First-principles data

Compound & Space group & System & Functional & Remark & E_vac − EF [eV] \\
\hline
(010) CrCo5 surface & Amm2, no. 38 & 4.9-Å-thick slab & PBEsol & - & 4.58 \\
LaNiCuAl2 & P4/nmm & (100) surface, 6.3 Å film & r2SCAN & - & 3.58 \\
(100) MgPd5Zn2 surface & I4/mmm, no. 139 & 4.1-Å-thick slab & vdW-DF-C09 & doubtful & 4.39 \\
(001) HfTa5W6 surface & Immm, no. 71 & 20.5-Å-thick slab & HSE06 & - & 5.02 \\
USbS & P4/nmm & (100) surface, 8.0 Å film & LDA & - & 4.17 \\
(101) Rh2PdZn3 surface & P4/mmm, no. 123 & 11.3-Å-thick slab & PBEsol & - & 4.37 \\
MnNiSn & F-43m & (110) surface, 10.2 Å film & PBEsol & - & 4.38 \\
(110) TiTaCo2 surface & P4/mmm, no. 123 & 4.0-Å-thick slab & HSEsol & - & 4.26 \\
(010) LaScNiS3 surface & P2_1/m, no. 11 & 9.3-Å-thick slab & r2SCAN & - & 4.11 \\
YAgSn & - & (10-10) surface slab, ~8 Å thick, outermost Ag replaced by Au & r2SCAN & - & 4.71 \\
(101) Ni2AuIn2 surface & P4/mbm, no. 127 & 12.0-Å-thick slab & HSE06 & - & 4.28 \\
Y2NiGe6 & Amm2 & (010) surface, 7.9 Å film & HSE06 & - & 4.21 \\
V4Rh5 & - & (100) film, about 8 Å thick ({110} on the underlying cubic axes), with Ir for the outermost Rh & PBEsol & - & 4.67 \\
(10-11) Mg2Pd3Sn3 surface & P6_3/mcm, no. 193 & 10.9-Å-thick slab & r2SCAN & - & 4.26 \\
V4GaGeC2 & P-6m2 & (11-20) surface, 7.3 Å film & LDA & - & 4.24 \\
(101) Zr4ZnSb surface & P4/mcc, no. 124 & 8.6-Å-thick slab & PBEsol & - & 3.68 \\
BaAgCuSb2 & - & (100) surface slab, around 7 Å in thickness, indices relative to the ordered structure's axes & HSE06 & - & 4.10 \\
(110) Ag2Cu3F8 surface & C2/m, no. 12 & 15.3-Å-thick slab & PBEsol & - & 6.37 \\
BaCu2Ga5 & Immm & (010) surface, 17.7 Å film & HSE12s & - & 4.02 \\
(10-10) Co5Al surface & P-62m, no. 189 & 14.9-Å-thick slab & PBEsol & - & 4.57 \\
NbMo2Se6 & Cm, no. 8 & isolated sheet, 1L & HSEsol & - & 5.66 \\
(010) PdAuAg4 surface & C2/m, no. 12 & 6.1-Å-thick slab & PBEsol & doubtful & 4.68 \\
(11-20) Ti2TaNbC3 surface & R3m, no. 160 & 7.7-Å-thick slab & r²SCAN+SOC & - & 3.43 \\
(11-20) Ta3C2 surface & R-3m, no. 166 & 7.8-Å-thick slab & PBEsol & - & 3.77 \\